PBE+D3(BJ) predicts that hexagonal Cd5Cu2 (P63/mmc) (+1.5% uniaxial strain parallel to [0001]) has a density of states within about 0.4 eV of the Fermi energy of 0.237 states/eV per atom.
LDA gives trigonal ordered GeS0.8Se1.2 (P-3m1) a density of states within about 0.4 eV of the Fermi energy of 0.254 states/eV per atom.
LDA predicts that hexagonal Mo2NbS8W (P-6m2) (1.5 GPa) has a density of states within about 0.4 eV of the Fermi energy of 0.185 states/eV per atom.
PBEsol predicts that tetragonal CrO6Os (P4/mbm) has a density of states within about 0.4 eV of the Fermi energy of 0.459 states/eV per atom.
r2SCAN+D3(BJ) predicts that trigonal Ga2Se3TeTl2 (P3m1) has a density of states within about 0.4 eV of the Fermi energy of 0.088 states/eV per atom.
r2SCAN+D3(BJ) predicts that monoclinic ordered TiSe1.25Te0.75 (Pm) (using the Mo4Se5Te3 cell parameters) has a density of states within about 0.4 eV of the Fermi energy of 0.483 states/eV per atom.
LDA gives Cu15Al4 (P4/mmm) (+1.5% biaxial strain in the (001) plane) a density of states within about 0.4 eV of the Fermi energy of 0.301 states/eV per atom, a ΔE vs. the undeformed cell of 2.528 meV atom⁻¹ and an average in-plane normal stress (+ tensile, − compressive) of 2.146 GPa.
r²SCAN predicts that tetragonal O6STe (I4/mmm) (7.5 GPa) (remark: doubtful: the average over energy may be far from the value at the Fermi level itself, and can even change the other way) has a density of states within about 0.4 eV of the Fermi energy of 0.230 states/eV per atom.